First-principles data

Within PBEsol, the point defect La_Y^{0} (site 3 of 3) in LaY5As6 (C2/m, no. 12) (supercell size: 36 atoms) is found to have a DOS within ~0.4 eV of EF of 0.130 states/eV per atom. Within PBEsol, the point defect Zn_Co in CoPt3 (I4/mmm, no. 139) (sublattice concentration 1/8) is found to have a DOS within ~0.4 eV of EF of 1.283 states/eV per atom, a spin polarization ratio near the Fermi energy of -28.63 %, a total spin moment per cell of 19.02 Bohr magnetons and a maximum local spin moment of 1.991 Bohr magnetons. Within PBEsol, the point defect Bi_i^{0} in Sr2BiF2 (I4/mmm, no. 139) (25-atom supercell, referenced to the pure elements) is found to have an energy of formation of 2.3 eV. Within PBEsol, a (110) film of Ti2TaIr (about 9 Å thick, with Co for the outermost Ir) is found to have a WF of 4.2 eV.